{"compound": "aqueous cleavage of the Si-N bond of Si(NH2)2(OH)-NHSiH3 (a cluster model of silicon nitride) by water (helped by NH4⁺)", "system": "microsolvated by 3 extra waters, 1 mol/L etchant, associative route", "method": "ωB97M-V/C-PCM//B3LYP-D4", "remark": "this method missed its lab check; ωB97M-V's Si-N barriers are far below those from measured etch rates", "Gibbs free energy of activation ΔG‡ at 25 °C for the greatest climb from the reactants or any previously reached minimum [kJ mol⁻¹]": 49.1, "common logarithm of the transition-state theory (TST) rate per bond per second in 1 molar etchant at 25 °C": 4.2}
{"compound": "reaction Ru(EtCp)(dmpd)* + O* → Ru(CH3C(CH)CHC(CH2)CH3)(EtCp)* + OH* on Ru(10-15)", "system": "dmpd: 2,4-dimethylpentadienyl", "method": "harmonic transition-state theory on rev-vdW-DF2", "remark": "this method missed its lab check on barriers; a lower minimum lies just before the saddle", "log10 of the forward rate constant in s⁻¹ at 200 °C, per site at unit coverages": 12.7, "log10 of the forward rate constant in s⁻¹ at 300 °C, per site at unit coverages": 12.7, "log10 of the forward rate constant in s⁻¹ at 400 °C, per site at unit coverages": 12.7}
{"compound": "amorphous InGaZnO4 with a low mass density of 4.75 g cm⁻³", "system": "O atom (bonded to 1 In and 2 Zn at 1.92 to 2.05 Å), pristine, quenched model 6", "method": "LAK on r²SCAN geometries", "remark": "such values missed their lab check; a learned potential made the glass", "¹⁷O quadrupolar coupling constant C_Q [MHz]": 5.00}
{"compound": "ordered Hf0.5Zr0.5O2", "space_group": "Pc", "system": "cobalt-for-hafnium substitution (Co_Hf), total magnetic moment 4 μB for q = +1 and 5 μB for q = 0, metastable configuration at q = +1", "method": "HISS", "remark": "the same atoms are lower as another defect; may be a broken-symmetry spin state; such values missed their lab check", "Eem^vert (e⁻ capture, initial q = +1) [eV]": 4.23}
{"compound": "gas-phase reaction NH3 + Si(OH)(OSiH3)3 → H2O + Si(NH2)(OSiH3)3", "system": "second reactant: a molecular model of a lone silanol; surface modeled: silica", "method": "transition-state theory with Eckart tunneling on PW6B95-D3(BJ)//ωB97X-D3(BJ)", "remark": "not checked against measurements", "log10 rate constant (cm3 molecule-1 s-1, 100 °C, high-P limit)": -33.6, "log10 rate constant (cm3 molecule-1 s-1, 200 °C, high-P limit)": -29.7, "log10 rate constant (cm3 molecule-1 s-1, 300 °C, high-P limit)": -27.1, "log10 rate constant (cm3 molecule-1 s-1, 400 °C, high-P limit)": -25.2}
{"compound": "cleavage of fluorine from surface-bound MoF5, with MoF4 and F both staying adsorbed, on Mo3Si(110) terminated by silicon", "method": "optB88-vdW//rev-vdW-DF2", "remark": "the same calculation in rev-vdW-DF2 missed its lab check; further bonds break past the saddle", "activation energy (Ea) relative to the adsorbed reactant state [eV]": 0.21, "Ea,app (from the gas-phase reactant) [eV]": -2.70}
{"compound": "Ti-O bond-breaking step in wet etching of TiO2 (modeled by the Ti(OH)3-OTi(OH)3 cluster) by liquid water", "system": "model with 3 extra explicit waters, bond hydrolysis in pure water", "method": "ωB97M-V/SMD//B3LYP-D4", "remark": "this method missed its lab check; the metal has fewer neighbors than in many solids, so may react far more easily than its film; the metal may hold too few waters; ωB97M-V's barriers on metals are below measured ones; forms with a further bridge, which can be much lower, were left out", "gas-phase electronic contribution to the activation free energy at 25 °C [kJ mol⁻¹]": -30.2, "solvation part of ΔG_act (continuum model, T = 25 °C) [kJ mol⁻¹]": 18.5, "ZPE correction to the activation free energy at 25 °C [kJ mol⁻¹]": 7.2, "ΔH‡_thermal (25 °C, excl. ZPE) [kJ mol⁻¹]": -4.3, "-TΔS term in the Gibbs free energy barrier at 25 °C [kJ mol⁻¹]": 55.2}
{"compound": "gas-phase abstraction Ru(C2H5)Cp(CO)2 + H → Ru(C2H4)Cp(CO)2 + H2", "method": "ωB97X-D3(BJ)", "change in entropy from reactants to products at 298 K and 1 bar [J/(mol K)]": 28.7, "zero-point vibrational energy contribution to the heat of reaction [kJ mol⁻¹]": -12.6}